Simulation summary

With r2SCAN+rVV10, we obtain for GeOSe (space group No. 14) (at 300 K) a median lifetime of heat-carrying phonons along the direction of highest thermal conductivity of 4.9 ps. Calculations on a-SbTeSeS (atomic ratio Sb:Te:Se:S = 16:5:49:30) with r²SCAN yield a static relative permittivity of 11.897. With r²SCAN, we obtain for Hf2FePt (space group No. 123) a Pt-site V_zz of -16.7 ×10²¹ V/m² and a quadrupole asymmetry parameter for platinum of 0.00. Calculations on ZrIr2Zn (space group No. 123) with r²SCAN yield an Ir quadrupolar coupling constant C_Q (absolute value) of 448 MHz and a position of the highest-frequency peak in the iridium NQR spectrum of 225 MHz. With r2SCAN+rVV10 with HSE06 band edges, we obtain for a Pnma BeAl2O4(100)/I4/mmm Bi2O2Te(112) junction a conduction-band edge of BeAl2O4 above that of Bi2O2Te of 5.24 eV. Calculations on MnNi2Pd6 (space group No. 12) with r2SCAN + SOC yield a Mn orbital magnetic moment (spin quantization axis along [0.16 0 1]) of 0.011 μB, a Ni orbital magnetic moment (spin quantization axis along [0.16 0 1]) of 0.075 μB and a Mn orbital magnetic moment (spin quantization axis along b) of 0.016 μB. With r²SCAN, we obtain for the 197Au Mössbauer spectrum of Hf4AgAuN2 (space group Amm2) an electric quadrupole splitting at the gold nucleus of 3.18 mm/s, an Au-site V_zz of 29.9 ×10²¹ V/m² and a quadrupole asymmetry parameter for gold of 0.11. Calculations on valence-band holes in BaNi2S4 (space group No. 11) with HSE06 + SOC yield a maximum power factor per unit relaxation time (PF/τ) at 300 K of 9.1 ×10¹⁰ W/(m K² s), a maximum power factor per unit relaxation time (PF/τ) at 600 K of 22 ×10¹⁰ W/(m K² s) and a maximum power factor per unit relaxation time (PF/τ) at 900 K of 29 ×10¹⁰ W/(m K² s). With r2SCAN + SOC, we obtain for CaCrF4 (space group No. 140) a Cr orbital moment for magnetization along the c axis of -0.010 μB. Calculations on Cd5OS4 (space group No. 119) with HSE06 + SOC yield an intrinsic S_aa(900 K) of -679 μV/K and an undoped thermopower at 900 K with ∇T along c of -924 μV/K. Calculations on Al(Ge) in Sr2Ge3O8 (space group No. 12) (site 4h at 0 0.26 0.5, in the growth that favours it most) with r2SCAN with HSE06 band edges yield a formation energy at the VBM for charge state 0 of 1.78 eV and a formation energy at the VBM for charge state -1 of 3.36 eV. With r2SCAN with HSE06 band edges, we obtain for Si(V) in Ba3(VO)2(PO4)4 (space group No. 2) (in equilibrium with the phases into which the crystal would decompose) a defect formation energy with E_F halfway between the VBM and CBM of 2.00 eV.